Calculated properties

Calculations on the gas-phase dissociative ionization e⁻ + TeCl(NMe2) → TeCl + NMe2⁺ + 2 e⁻ with ωB97M-V//ωB97X-D3(BJ) (remark: not checked against measurements; a ground state's spin is unsure; the ion is taken intact, though it has a lower isomer) yield a thermochemical threshold energy at 0 K of 10.74 eV.
With r²SCAN on r²SCAN+rVV10 geometries, we obtain for a Hf atom (bonded to 4 F, and to Ru of the surface) of intact adsorbed HfF4 on uncovered (0001) face of ruthenium (θ = 0.99 nm⁻²) a Bader charge of Hf (ground state) of 2.42 e, a Bader charge of Hf (with the core hole, counting its charge) of 2.25 e and an adsorbate's gain of Bader electrons with the core hole (which overstates the charge transfer) of 1.00.
With B2GP-PLYP-D3(BJ)//ωB97X-D3(BJ), we obtain for the gas-phase dissociative electron attachment e⁻ + BCl2(NCO) → BCl(NCO) + Cl⁻ (remark: not checked against measurements) a thermochemical threshold energy at 0 K of 1.50 eV.
With r²SCAN+rVV10 + transition-state theory with a kT/h prefactor, we obtain for an O vacancy near the HfO₂/SiO₂/Si₀.₇₅Ge₀.₂₅(001) interface (Si₀.₇₅Ge₀.₂₅ strained to Si) (2.6 Å into the amorphous SiO2 from interface 1, the upper (001) face of Si0.75Ge0.25 against SiO2, total charge 0, reaction: among the atoms of Si-Si + H2, a step that breaks H-H and forms Hf-O, Si-H and Si-H) (remark: one path at one site in one model; a more direct path may be much lower; not checked against measurements) a log10 of the zero-point-corrected reverse rate per second (at 125 °C) of -33.8 and a log10 of the zero-point-corrected reverse rate per second (at 400 °C) of -14.5.
With B2GP-PLYP-D3(BJ)//ωB97X-D3(BJ), we obtain for the gas-phase dissociative ionization e⁻ + Te(tBu)2 → Te(tBu) + tBu⁺ + 2 e⁻ (remark: not checked against measurements) a thermochemical threshold energy at 0 K of 8.64 eV.
With TASK, we obtain for a near-interface oxygen vacancy in the a-HfO₂/a-In₃GaZn₂O₈ stack with 2 La substituted for 2 Hf next to the vacancy (within non-crystalline HfO₂, 0.1 Å from interface no. 1) (remark: one site in one model; the same calculation in HSE06 missed its lab check) a transition level above valence band of amorphous In3GaZn2O8 (+2/0) of 0.02 eV.
Calculations on the etch step (*O)3SiH + HF(g) + HF(g) → (*O)3SiF + HF(g) + H2(g) (HF replacing H, with a second HF as the proton's relay) on α-cristobalite SiO2(101) with 4.9 Si-H per nm² (1.63 nm² cell) with rev-vdW-DF2//r²SCAN+rVV10 (remark: r2SCAN+rVV10 missed its lab check on barriers) yield an activation barrier (from the adsorbed state) of 1.39 eV, a transition-state energy (relative to the separated reactants) of 0.69 eV and a reverse barrier (from the adsorbed products) of 2.37 eV.
Calculations on the reaction EtCpH* → (EtCp)* + H* on Ni/Si-terminated NiSi(111) (EtCpH: 1-ethylcyclopentadiene) with optB88-vdW//rev-vdW-DF2 (remark: not checked against measurements) yield a reaction energy (each species adsorbed separately) of -0.51 eV.
Calculations on the initial uptake of tetrakis(dimethylamido)molybdenum after the inhibitor (dimethylamino)trimethylsilane (100 Pa; a layer with a one-molecule gap in each cell wherever it stays) on bare W(110) versus amorphous Si₃N₄ with 4.3 NH₂ and 4.3 NH per nm² (P_prec = 10 Pa) with transition-state theory on rev-vdW-DF2//r²SCAN+rVV10 (no better than guessing on published processes) (remark: this method missed its lab check on sticking probabilities; first steps on ideal surfaces, not a film's selectivity; one patch of a glass that a learned potential made; the limits are for a further step that takes 1 s or no time; the reference surface relaxed to a lower form; the slab has a lower form; this approach missed its lab check on selectivity; uptake on W(110) may be too high) yield a lower limit of log10 of the uptake rate on W(110) over that on Si3N4 (350 °C) of 3.5 and a upper limit of log10 of the uptake rate on W(110) over that on Si3N4 (350 °C) of 7.1.
Calculations on a free-standing 1.1 nm thick (100) film of CoSi (P213) (20 atomic layers, both faces Co/Si-terminated and cut 1.32 Å above the next Co/Si layer) with RPBE on rescaled r²SCAN geometries (remark: this method missed its lab check on elements' work functions) yield a work function of 4.57 eV.
Calculations on the gas-phase formation of TiBr₃I and AlBrI₂ from TiBr₄ and AlI₃ via ligand exchange with ωB97X-D3(BJ) yield a reaction entropy at 298 K and 1 bar of 19.9 J/(mol K) and a zero-point contribution to the reaction enthalpy of 0.0 kJ/mol.
With LDA + Kubo-Greenwood on PBEsol geometries, we obtain for randomly placed N vacancies in ditungsten nitride (I4₁/amd, No. 141) (concentration 9% on the nitrogen sublattice, 3.1 per 100 sites overall, frozen ions, orientationally averaged) (remark: not checked against measurements) a residual resistivity of 44.4 μΩ cm and a residual resistivity per defect concentration of 14 μΩ cm per % of sites.